Within PBEsol, a neutral W vacancy (site 3 of 3) in W3MoRu12 (Pmm2) (32-atom cell, from the pure elements) is found to have an energy of formation of 3.65 eV.
Within BEEF-vdW, a neutral O interstitial in Hf5C4N (C2/m) (30-atom cell, from the pure elements) (remark: doubtful: it includes the strain energy of another functional's geometry) is found to have an energy of formation of 1.40 eV.
A neutral Li interstitial in Sr2IrPdO6 (P-1) (30-atom cell, from the pure elements) was studied in r2SCAN+D3(BJ) (remark: doubtful: it includes the strain energy of another functional's geometry), where its energy of formation equals -2.85 eV.
A neutral Zr interstitial in Zr4InN (P2/m) (24-atom cell, from the pure elements) was studied in vdW-DF2 (remark: doubtful: it includes the strain energy of another functional's geometry), where its energy of formation equals 6.25 eV.
Neutral Ir on the Ta site (next to 10 Ir and 2 Ta) in Ir5Ta3 (Cmmm) (Ir-rich environment, 32 atoms per supercell) was studied in PET-MAD-S 1.6 (machine-learned potential), where its energy of formation equals -0.38 eV.
Neutral Ga on the Al site (site 1 of 2) in Al2Ga2B3P7 (Cm) (42-atom cell, μi = μi(pure element)) was studied in r2SCAN, where its energy of formation equals 0.38 eV.
Within HSE06, a neutral As-on-In antisite (site 1 of 2) in In4Ga2P3As3 (P-4m2) (24-atom cell, from the pure elements) (remark: doubtful: it includes the strain energy of another functional's geometry) is found to have an energy of formation of 2.24 eV.
Within TM, a neutral Ca-site vacancy (site 3 of 3) in MgCa5 (P4/mmm) (Ca-rich environment, 24 atoms per supercell) (remark: doubtful: it includes the strain energy of another functional's geometry) is found to have an energy of formation of 1.39 eV.
A neutral Al-site vacancy in AlGaAu2Y (P4/nmm) (30-atom cell, μi = μi(pure element)) was studied in r2SCAN, where its energy of formation equals 2.15 eV.
Within HSE06, neutral Al on the Zn site (site 1 of 3) in AlZn4Sr2Ge3 (P-4m2) (30-atom cell, μi = μi(pure element)) (remark: doubtful: it includes the strain energy of another functional's geometry) is found to have an energy of formation of -0.03 eV.
Within rVV10, a neutral S-site vacancy (site 3 of 4) in VHf3S8 (P2/m) (24-atom cell, μi = μi(pure element)) is found to have an energy of formation of 3.87 eV.
Within MS-PBEl, a neutral Mg-site vacancy in AgNiMg2 (Fm-3m) (32-atom cell, μi = μi(pure element)) is found to have an energy of formation of 2.16 eV.
Within r2SCAN, a neutral Ge interstitial in Mo2Ge3 (C2/m) (Mo-rich environment, 30 atoms per supercell) is found to have an energy of formation of 0.48 eV.
Within LDA, a neutral Ge-site vacancy in VTi3Si2Ge2 (Pmmm) (32-atom cell, μi = μi(pure element)) (remark: doubtful: it includes the strain energy of another functional's geometry) is found to have an energy of formation of 2.43 eV.
A neutral K vacancy (site 2 of 2) in K2SnTeO6 (R3) (40-atom cell, from the pure elements) was studied in r2SCAN, where its energy of formation equals 5.10 eV.
Within LDA, a neutral N-site vacancy (site 3 of 3) in Al2In3N5 (R-3m) (40-atom cell, μi = μi(pure element)) (remark: doubtful: it includes the strain energy of another functional's geometry) is found to have an energy of formation of 2.93 eV.
A neutral Zn-site vacancy (site 1 of 2) in Zn4TiZr5 (P4/mmm) (40-atom cell, μi = μi(pure element)) was studied in r2SCAN+SOC (remark: doubtful: it includes the strain energy of another functional's geometry), where its energy of formation equals 1.83 eV.
Within PET-OMat-S (machine-learned potential), neutral Se on the Te site in PtZrSe2Te2 (P-3m1) (24-atom cell, μi = μi(pure element)) (remark: doubtful: it includes the strain energy of another functional's geometry) is found to have an energy of formation of -0.05 eV.
A neutral Al-site vacancy (12-fold site) in Al4CuNi (P-3m1) (24-atom cell, μi = μi(pure element)) was studied in r2SCAN-L (remark: doubtful: it includes the strain energy of another functional's geometry), where its energy of formation equals 1.13 eV.
A neutral In-on-Ba antisite (site 2 of 2) in Ba3In2WO9 (P-3m1) (45-atom cell, from the pure elements) was studied in HSE06 (remark: doubtful: it includes the strain energy of another functional's geometry), where its energy of formation equals 5.03 eV.
A neutral O-site vacancy (2-fold site) in Hf2BiNaO6 (C2/m) (30-atom cell, μi = μi(pure element)) was studied in SevenNet-0 (machine-learned potential), where its energy of formation equals 4.84 eV.
Within PET-OMat-S (machine-learned potential), a neutral Zr-site vacancy in Zr2CS MAX phase (32-atom cell, μi = μi(pure element)) is found to have an energy of formation of 4.19 eV.
Within r2SCAN, a neutral Ge-site vacancy in CuBa2GeSi2 (Fmmm) (24-atom cell, μi = μi(pure element)) is found to have an energy of formation of 2.30 eV.
A neutral As-site vacancy (site 3 of 3) in Ga3In5As3Sb5 (Cm) (32-atom cell, μi = μi(pure element)) was studied in vdW-DF-cx (remark: doubtful: it includes the strain energy of another functional's geometry), where its energy of formation equals 1.87 eV.
A neutral C interstitial in La9In3N2 (P-3m1) (28-atom cell, from the pure elements) was studied in MS0 (remark: doubtful: it includes the strain energy of another functional's geometry), where its energy of formation equals -1.08 eV.
Within rSCAN, a neutral Ir vacancy in YbIr2 (Fd-3m) (24-atom cell, Yb-rich) (remark: doubtful: it includes the strain energy of another functional's geometry) is found to have an energy of formation of 0.68 eV.
A neutral In-on-Zr antisite in ZrInAl2 (I-4m2) (36-atom cell, from the pure elements) was studied in PET-OMat-S (machine-learned potential), where its energy of formation equals 3.03 eV.
Neutral Sn on the Pt site (12-fold site) in SnAlPt5 (P4/mmm) (28-atom cell, μi = μi(pure element)) was studied in AM05 (remark: doubtful: it includes the strain energy of another functional's geometry), where its energy of formation equals -0.14 eV.
A neutral Br vacancy (site 2 of 2) in Ti2HgBr4 (C2/m) (28-atom cell, from the pure elements) was studied in LDA (remark: doubtful: it includes the strain energy of another functional's geometry), where its energy of formation equals 3.72 eV.
Within HSE06, a neutral Zr-on-Sn antisite in Ba2ZrSnO6 (Fm-3m) (40-atom cell, from the pure elements) (remark: doubtful: it includes the strain energy of another functional's geometry) is found to have an energy of formation of -5.62 eV.
A neutral As-site vacancy in AsP3 (R3m) (As-rich environment, 64 atoms per supercell) was studied in r2SCAN+D3(BJ) (remark: doubtful: it includes the strain energy of another functional's geometry), where its energy of formation equals 2.16 eV.
A neutral Sc interstitial in Sn3Sc4 (I-43d) (Sn-rich environment, 28 atoms per supercell) was studied in PBEsol, where its energy of formation equals 3.68 eV.